Crystal	Case	Functional	Remark	Result
adsorption structure of COS on bare, non-hydroxylated α-Al2O3(0001)	molecular adsorption, coverage 0.73 nm⁻²	r2SCAN+rVV10	not checked against measurements	adsorption energy (negative if bound) -1.50 eV
HfCl4 adsorbate on a bare silicon (100) substrate, p(2×2) buckled-dimer surface	molecular adsorption, coverage 0.85 nm⁻²	HSE06-D3//r2SCAN+rVV10	the same calculation in r2SCAN+rVV10 missed its lab check; at best metastable, as a reacted form is lower in r2SCAN+rVV10	adsorption energy (negative if bound) -1.78 eV
aniline adsorbed on amorphous HfO2 with 6.7 F per nm²	coverage 0.84 per nm², intact	rev-vdW-DF2//r2SCAN+rVV10	not checked against measurements; one small patch, and a learned potential made the glass; the surface is metastable, as it has a lower form	adsorption energy (negative if bound) -1.33 eV
Al(C2H5)2F adsorbed on the Al/Rh termination of RhAl(110)	-	optB88-vdW//rev-vdW-DF2	the same calculation in rev-vdW-DF2 missed its lab check	adsorption energy (negative if bound) -1.90 eV; formation energy (against Al(s), CH4(g), HF(g) and H2(g)) -0.64 eV
AlCpCl2 adsorbed on Al/Ir-terminated IrAl(110)	-	rev-vdW-DF2	this method missed its lab check	adsorption energy (negative if bound) -3.14 eV; formation energy (against Al(s), CH4(g), HCl(g) and H2(g)) 0.52 eV
Al(CH2CHCH2)(CH3)2 adsorbed on the Al/Ni termination of NiAl(110)	-	r2SCAN+rVV10//rev-vdW-DF2	the same calculation in rev-vdW-DF2 missed its lab check	adsorption energy (negative if bound) -1.61 eV; formation energy (against Al(s), CH4(g) and H2(g)) 3.43 eV
SiH3N(C(CH3)(NCH(CH3)2))(CH(CH3)2)* on NiSi2(111) (Si termination)	-	RPBE//rev-vdW-DF2	the same calculation in rev-vdW-DF2 missed its lab check	adsorption energy (negative if bound) 0.73 eV; formation energy (against CH4(g), NH3(g), SiH4(g) and H2(g)) 9.04 eV
H(ads) on bare In0.5Ga0.5As(110), atomic adsorption	at an adsorbate coverage of 0.69 per square nanometre	r2SCAN+rVV10	this method missed its lab check; the alloy is an ordered stand-in	adsorption energy (negative if bound) -1.87 eV; adsorption energy (against half a free H2 molecule) 0.46 eV
TaCl5 on the clean bixbyite Y2O3(111) surface	molecular adsorption, coverage 0.52 nm⁻²	r2SCAN+rVV10	not checked against measurements	adsorption energy (negative if bound) -4.15 eV
Ru(Me-amd)2(CO)2 adsorbed on Ru(0001) precovered with 5.0 O per nm²	1.59 nm² cell, Me-amd: N,N'-dimethylacetamidinate	r2SCAN+rVV10//rev-vdW-DF2	the same calculation in rev-vdW-DF2 missed its lab check on clean surfaces	adsorption energy (negative if bound) -3.60 eV; change in adsorption energy from the clean surface (positive if weaker) 0.70 eV
SiBrCl3/HfSi(210) adsorption system (Si-terminated surface, crystal axes chosen so that b < c < a)	-	rev-vdW-DF2	this method missed its lab check	adsorption energy (negative if bound) -0.75 eV; formation energy (against HCl(g), SiH4(g), HBr(g) and H2(g)) -3.86 eV
surface-bound C2H4 on PtSi (011) in the b < a < c axis setting, Si-terminated	-	optB88-vdW//rev-vdW-DF2	the same calculation in rev-vdW-DF2 missed its lab check	adsorption energy (negative if bound) -1.76 eV; formation energy (against CH4(g) and H2(g)) 0.55 eV
dicobalt hexacarbonyl tert-butylacetylene adsorbed on a free monolayer of MoS2	molecular adsorption, coverage 0.72 nm⁻²	r2SCAN+rVV10	not checked against measurements	adsorption energy (negative if bound) -0.76 eV
ZnCl2 adsorbed on the Co (0001) facet	-	RPBE//rev-vdW-DF2	the same calculation in rev-vdW-DF2 missed its lab check; some starts fell apart, so it may be short-lived	adsorption energy (negative if bound) -0.51 eV; formation energy (against Zn(s), HCl(g) and H2(g)) -1.56 eV
clean (111) surface of copper with adsorbed chlorotrimethylsilane	molecular adsorption, coverage 1.14 nm⁻²	r2SCAN+rVV10	this method missed its lab check	adsorption energy (negative if bound) -0.57 eV
SiMe3Cl adsorbed on bare rutile TiO2(110)	coverage 0.87 per nm², intact	r2SCAN+rVV10	not checked against measurements; depends on the slab's thickness; at best metastable, as a reacted form is lower in r2SCAN+rVV10	adsorption energy (negative if bound) -0.93 eV
Al(EtCp)Cl2 adsorbed on Al/Co-terminated CoAl(110)	-	rev-vdW-DF2	this method missed its lab check	adsorption energy (negative if bound) -3.25 eV; formation energy (against Al(s), CH4(g), HCl(g) and H2(g)) 1.47 eV
H2 adsorbed on the ScSi (010) face terminated by scandium and silicon (c axis shortest, b axis longest)	-	optB88-vdW//rev-vdW-DF2	the same calculation in rev-vdW-DF2 missed its lab check	adsorption energy (negative if bound) -0.22 eV
H2S adsorbate on a hydroxylated monoclinic ZrO2(-111) surface with a bridging OH coverage of 4.5 per nm²	molecular adsorption, coverage 0.75 nm⁻²	RPA@PBEsol//r2SCAN+rVV10	not checked against measurements; at best metastable, as a reacted form is lower in r2SCAN+rVV10	adsorption energy (negative if bound) -0.59 eV
SiMe3(OEt) adsorbed on bare TiN(100)	molecular adsorption, coverage 0.86 nm⁻²	r2SCAN+rVV10	this method missed its lab check	adsorption energy (negative if bound) -1.07 eV
atomic Br adsorbed on Si-terminated Mo5Si3(110)	-	RPBE//rev-vdW-DF2	the same calculation in rev-vdW-DF2 missed its lab check	adsorption energy (negative if bound) -2.90 eV; formation energy (against HBr(g) and H2(g)) -1.30 eV
SiH3Cl on an amorphous SiO2 film surface with [OH] = 4.1 nm⁻²	molecular adsorption, coverage 0.69 nm⁻²	rev-vdW-DF2//r2SCAN+rVV10	the same calculation in r2SCAN+rVV10 missed its lab check; one small patch, and a learned potential made the glass; the surface is metastable, as it has a lower form	adsorption energy (negative if bound) -0.52 eV
Co(tmeda)Cl2 adsorbed on Co/Si-terminated CoSi(100) precovered with 16.6 Si per nm²	1.56 nm² cell, tmeda: tetramethylethylenediamine	RPBE//rev-vdW-DF2	the same calculation in rev-vdW-DF2 missed its lab check on clean surfaces; the surface itself rearranges; the layer rearranges into a lower form than its reference; an adsorbed state may be short-lived	adsorption energy (negative if bound) -0.74 eV
SiH2Cl2 on Si-terminated TaSi2(10-12)	-	RPBE//rev-vdW-DF2	the same calculation in rev-vdW-DF2 missed its lab check; some starts fell apart, so it may be short-lived	adsorption energy (negative if bound) 0.03 eV; formation energy (against HCl(g), SiH4(g) and H2(g)) -1.40 eV